Calculated properties

* Pt12GaSn3 [P4/mmm]: r²SCAN principal component of the electric field gradient at the gallium site -0.91 ×10²¹ V/m², electric field gradient asymmetry η at the gallium nucleus 0.00, modulus of the gallium nuclear quadrupole coupling e²Qq/h 3.75 MHz, Ga NQR frequency ν_NQR (highest line) 1.88 MHz
* Ag2MnAsSe4 [I-4]: r2SCAN+rVV10 bare plasma frequency ωpl 0.59 eV, square root of the mean-square Fermi velocity 2.22 ×10⁵ m/s, product of electrical resistivity ρ and carrier mean free path λ 349 ×10⁻¹⁶ Ω m², ħω_p,min 0.52 eV, maximum Drude plasma frequency 0.61 eV, resistivity–mean free path product along the best axis 324 ×10⁻¹⁶ Ω m²
* monoclinic BaBi [C2/m]: r2SCAN+rVV10 bare plasma frequency ωpl 1.23 eV, square root of the mean-square Fermi velocity 3.65 ×10⁵ m/s, product of electrical resistivity ρ and carrier mean free path λ 131 ×10⁻¹⁶ Ω m², ħω_p,min 0.78 eV, maximum Drude plasma frequency 1.50 eV, resistivity–mean free path product along the best axis 97.5 ×10⁻¹⁶ Ω m²
* trigonal HfP2Zr [P-3m1]: r²SCAN Hf–P nearest-neighbor distance 2.57 Å, Zr–P nearest-neighbor distance 2.58 Å